{"formula": "RuSr3LiO6", "sg": "R-3c", "case": "(11-20)-oriented surface, 2 Sr termination above 2 O, from the bulk band edges", "xc": "DFT-r2SCAN", "CBM depth below vacuum [eV]": 1.60}
{"formula": "half-Heusler SnNiTi", "sg": "F-43m", "case": "(100)-oriented surface, TiSn termination above Ni, from the bulk band edges", "xc": "DFT-r2SCAN", "CBM depth below vacuum [eV]": 4.03}